When the surface reaction CHCHCHCCCO_ads → CHCHCHCC_ads + CO_ads over Ru(10-11) is calculated with rev-vdW-DF2, the length of the breaking C-C bond at the TS is 1.74 angstrom, the magnitude of the TS imaginary frequency with the slab atoms held fixed is 454 cm⁻¹, the q_ads(TS), net Bader charge is -1.18 e and the zero-point energy correction to the forward activation energy is 0.01 eV.